Computed values

1. tetragonal InCo2Nb2 [P4/mbm, tetragonal], (101) facet, 4.2 Å thick: r²SCAN γ_surf 2.2 J/m²
2. TiNbMo [P3m1], (11-20) surface, 11.2 Å film: HSE DOS within ~0.2 eV of E_F 0.821 states/eV per atom
3. tetragonal ordered MgSe0.5Te0.5 [P4/mmm, tetragonal], Sb incorporated on the Te sublattice (Sb_Te), 1 in every 8 substituted: r²SCAN ΔE_sub 2.3 eV
4. monoclinic Co2Sr2O5 [Cm, monoclinic], Rh incorporated on the Co sublattice (Rh_Co) (site 1 of 2), 1 in every 8 substituted: HSE (remark: doubtful: it includes the strain energy of another functional's geometry) ΔE_sub 0.6 eV
5. Ni7Cu2 [P-62m], neutral Ni vacancy (12-fold site), 27-atom cell, Cu-rich: r²SCAN defect formation enthalpy ΔH_f 1.3 eV
6. monoclinic Zn2Pd5La5 [C2/m, monoclinic], neutral La-site vacancy (V_La) (10-fold site), supercell of 36 atoms: r²SCAN average nearest-neighbor outward relaxation at the defect site -0.647 Å, maximum host-atom displacement 2.215 Å
7. H2ZnSO5 [C2/c], neutral S vacancy, 36-atom cell, from the pure elements: HSE (remark: doubtful: it includes the strain energy of another functional's geometry) defect formation enthalpy ΔH_f 14.8 eV
8. cubic CoMn3 [Pm-3m, cubic], Ir incorporated on the Co sublattice (Ir_Co), 1 in every 8 substituted: GGA-PBEsol (remark: doubtful) DOS within ~0.4 eV of E_F 1.387 states/eV per atom
9. CaWO4 [C2/c], Zn substituting for W, 1 in 4: GGA-PBEsol total spin magnetic moment of the cell 4 μB, maximum local spin moment 0.711 μB
10. triclinic AlGa3N2Sb2 [P1, triclinic], neutral Sb-on-Ga antisite defect (Sb_Ga) (site 6 of 6), 32-atom cell, chemical potentials of the pure elements: GGA-PBEsol defect formation enthalpy ΔH_f 1.8 eV
11. monoclinic TaZr2HfSe8 [C2/m, monoclinic], neutral Se-site vacancy (V_Se) (site 2 of 4), 24-atom cell, chemical potentials of the pure elements: BEEF-vdW (remark: doubtful: it includes the strain energy of another functional's geometry) defect formation enthalpy ΔH_f 3.2 eV
12. Rh3Zr2Hf, thin (001)-oriented layer, thickness t ≈ 15 Å (ordered-cell indices): HISS computed bandgap 0.0 eV
13. monoclinic Nb3TaTi4C8 [C2/m, monoclinic], neutral Ti-site vacancy (V_Ti) (site 1 of 2), 48-atom cell, chemical potentials of the pure elements: GGA-PBEsol defect formation enthalpy ΔH_f 7.0 eV
14. trigonal Zn4Hg2SeTe5 [P3m1, trigonal], Sb incorporated on the Zn sublattice (Sb_Zn) (site 1 of 4), 1 in every 12 substituted: GGA-PBEsol (remark: doubtful) ΔE_sub 2.2 eV
15. Ta4Mo [I4/mmm]: r2SCAN+SOC DOS within ~0.2 eV of E_F 1.119 states/eV per atom
16. monoclinic AlZnMg3 [C2/m, monoclinic], (110) facet, 12.5 Å thick: r²SCAN DOS within ~0.2 eV of E_F 0.401 states/eV per atom
17. orthorhombic NiLaGe2 [Pnma, orthorhombic], (001) facet, 15.7 Å thick: HSE DOS within ~0.2 eV of E_F 0.399 states/eV per atom
18. orthorhombic Al2CuCo [Cmme, orthorhombic]: r²SCAN mean atomic volume 12 A^3/atom
19. monoclinic RbBr2Cl [Cm, monoclinic], (010) facet, 12.8 Å thick: mTASK EA 3.8 eV
20. trigonal Sn2ZrS2Se4 [P3m1, trigonal], Bi incorporated on the Sn sublattice (Bi_Sn) (next to 3 S and 3 Se), 1 in every 8 substituted: r2SCAN+D3(BJ) ΔE_sub 1.2 eV
21. trigonal Bi2Pb2S5 [P-3m1, trigonal], 2D slab, layer number N = 1: r2SCAN+rVV10 computed bandgap 1.2 eV
22. Ti2WRu [P4/mmm], neutral W vacancy, 32-atom cell: HSE DOS within ~0.4 eV of E_F 0.724 states/eV per atom
23. monoclinic NbSnTiS6 [Cm, monoclinic]: LDA DOS within ~0.4 eV of E_F 0.371 states/eV per atom
24. hexagonal Al9Ni2Sr [P6/mmm, hexagonal], neutral Al-site vacancy (V_Al) (10-fold site), 24-atom cell, chemical potentials of the pure elements: WC (remark: doubtful: it includes the strain energy of another functional's geometry) defect formation enthalpy ΔH_f 1.1 eV